formula  symmetry  experimental value  functional  remark  heat of formation [eV per atom]
Nb2ZrHf2N5  R-3m  -  DFT-r2SCAN  doubtful: it includes the strain energy of another functional's geometry  -1.61
HfZrTa2W2  Pmma  -  DFT (LDA)  -  -0.07
VHfO4  I-4m2  -  DFT-r2SCAN  doubtful: it includes the strain energy of another functional's geometry  -3.18
Ti3Mo3Ge5  Cm  -  rSCAN  doubtful: it includes the strain energy of another functional's geometry  0.00
SnHfSr2O6  P4/mmm  -  DFT-PBE  doubtful: it includes the strain energy of another functional's geometry  -2.73
BaSi2 (barium silicide)  P6/mmm  BaSi2 (Pnma): formation enthalpy = -36.6 kcal/mol (298 K)  TPSS  -  -0.39
Al5P2As3  R3m  -  DFT-PBE  -  -0.54
HfTi6N7  C2/m  -  revPBE  doubtful: it includes the strain energy of another functional's geometry  -1.76
ordered Mg0.25Zn0.75S  Pm-3m  -  DFT-PBE  -  -0.82
Ga3Al4N5As2  R3m  -  PET-OMat-S (machine-learned potential)  -  -0.79
Mg3GeO4  Cm  -  DFT (LDA)  doubtful: it includes the strain energy of another functional's geometry  -2.32
V2TiHfO8  Imm2  -  LAK  doubtful: it includes the strain energy of another functional's geometry  -3.11